DFT results

bare Ru(0001) vs. a-TiO2 (4.1 OH/nm²), initial uptake of tetrakis(dimethylamido)titanium with no inhibitor, precursor at 10 Pa | transition-state theory on r2SCAN+rVV10 (no better than guessing on published processes) (remark: this method missed its lab check on sticking probabilities; first steps on ideal surfaces, not a film's selectivity; one patch of a glass that a learned potential made; this approach missed its lab check on selectivity; uptake on Ru(0001) may be too high; uptake on TiO2 may be too high) | log10 of the uptake rate ratio of Ru(0001) to TiO2 at 150 °C: 0.0 | log10 of the uptake rate ratio of Ru(0001) to TiO2 at 250 °C: 0.0 | log10 of the uptake rate ratio of Ru(0001) to TiO2 at 350 °C: 0.0